Calculated properties

Q: What does DFT-HSE06 give for L12 TaCo₃ (+2.4% biaxial strain in the (111) plane)?
A: The lowest zone-center optical phonon frequency (negative if imaginary) is 160.4 cm⁻¹.

Task: estimate the DFT-PBEsol result for cubic NaKS in F4̄3m.
Answer: Voigt-Reuss-Hill Poisson ratio ν_VRH 0.339, longitudinal acoustic velocity (polycrystalline average) 4.350 km/s, polycrystalline transverse sound velocity 2.145 km/s and Debye temperature from elastic constants 235.3 K

Q: What does DFT-PBEsol give for tetragonal Ag₂LuGaSe₄ in I4̄?
A: The electron effective mass m* is 0.17 mₑ.

Q: What does AM05 give for tetragonal BaCu₂Sb₂ in P4/nmm?
A: The mean atomic volume is 22.8 Å³ per atom.